- Mg2ZnO3 [P3m1, #156], P3m1 order with 33% unlike pairs: r2SCAN meta-GGA formation energy -2.51 eV per atom
- Ba2AlNbO6 [P4/mmm]: r²SCAN+D3(BJ)-ATM formation energy -3.21 eV per atom